We ran binary-encounter-Bethe (BEB) theory on Hartree-Fock orbitals with an ωB97M-V threshold on gaseous GaCl2(NHtBu) (name: (tert-butylamido)dichlorogallium) (remark: not checked against measurements) and found that its total ionization cross section at an incident electron energy of 70 eV is 20.8 Å², its total ionization cross section at an incident electron energy of 100 eV is 20.4 Å², its total ionization cross section at an incident electron energy of 200 eV is 16.3 Å², its total ionization cross section at an incident electron energy of 500 eV is 9.76 Å² and its total ionization cross section at an incident electron energy of 1000 eV is 6.00 Å². We ran r²SCAN+rVV10 on one Ne atom in borophosphosilicate glass with three B and two P to 14 Si (modelled as Si28B6P4O75) (at one cell's lowest site, centred 2.92 Å from the nearest atom of the undisturbed glass, closest contact Ne to O 2.93 Å, at rest) (remark: the glass is a bond-switching model) and found that its Bader charge on Ne is -0.01 e, its largest shift in position of a host atom is 0.01 Å and its deformation energy of the glass is 0.00 eV.